Computed values

Compound  Case  Theory  Remark  Result
amorphous HfSiO (atomic ratio Hf:Si:O = 16.7:16.7:66.7)  Cl interstitial  HSE06  this method missed its lab check; a learned potential made the glass  SD of vertical charge transition level from E_VBM across defect sites (q: +1 → 0) 0.24 eV; SD of vertical charge transition level from E_VBM across defect sites (q: 0 → -1) 0.63 eV
amorphous TaO (atomic ratio Ta:O = 28.6:71.4)  substitutional Cu on the Ta site  HSE06  this method missed its lab check; a learned potential made the glass; only 3 of 6 sites gave a value  SD of vertical charge transition level from E_VBM across defect sites (q: 0 → -1) 0.16 eV; SD of vertical charge transition level from E_VBM across defect sites (q: -2 → -1) 0.06 eV